Simulation summary

Cu$_2$SiS$_3$(010) covered by SrS$_2$(001) was studied in r²SCAN+rVV10, where its work of separation W$_{sep}$ equals 0.890 J m⁻², its shortest interatomic distance across the interface equals 2.13 Å and its interface dipole (ID) equals 0.907 eV.